DFT results

| crystal | space group | case | theory | result |
|---|---|---|---|---|
| SiO2 | Ama2 | - | HSE06+BSE | median energy of the optical transitions 11.79 eV |
| Hg2Cd6S7Se | P3m1 | on the lattice of Pb2Cd6S7Se | DFT (r2SCAN) | median energy of the optical transitions 4.659 eV |
| Hg2Mg2S3Te | Cm | - | HSE06+BSE | median energy of the optical transitions 4.152 eV |
| MgZnGa2Al2O8 | Imm2 | - | DFT (r2SCAN) | median energy of the optical transitions 11.92 eV |
| Cs5AuO2Te | P4/mmm | - | revTPSS | median energy of the optical transitions 5.714 eV |
| chalcopyrite cadmium tin arsenide | I-42d | (110)-plane biaxial strain: +0.75% | mTASK | median energy of the optical transitions 3.799 eV |
| SeO2 | P42/mbc | at 4.5 GPa | r²SCAN+D3(BJ) | median energy of the optical transitions 7.302 eV |
| Ba2ScBiSn2O9 | Cmmm | - | DFT (PBEsol) | median energy of the optical transitions 6.313 eV; hole mass (harmonic mean over directions) 1.369 m_e |
| NiAs-type barium oxide | - | - | DFT (r2SCAN) | median energy of the optical transitions 8.052 eV |
| MgSnS2 | P4/nmm | - | SOGGA | median energy of the optical transitions 3.216 eV |
| MgHg2S3 | Cc | - | hybrid DFT (HSE06) | median energy of the optical transitions 6.415 eV |
| Al4CO4 (aluminum tetraoxycarbide) | Cmc2_1 | uniaxial strain ∥ [100]: -0.5% | HSE06+BSE | median energy of the optical transitions 8.565 eV |
| α-silver aluminate | - | uniaxial strain ∥ [11-20]: +1.5% | HSE06+BSE | median energy of the optical transitions 5.312 eV |
| Mg2Ge3ZnO6 | Pm | cell parameters taken from Mg2Sn3ZnO6 | r²SCAN+rVV10 | median energy of the optical transitions 5.940 eV |
| NaCuIn2Se4 | Aem2 | - | Hartree-Fock | median energy of the optical transitions 11.97 eV |
| Ta3SBr7 | Cm | uniaxial strain ∥ [010]: +3% | rev-vdW-DF2 | median energy of the optical transitions 4.357 eV; energy relative to the unstrained cell 6.099 meV/atom; uniaxial stress, positive in tension 2.611 GPa |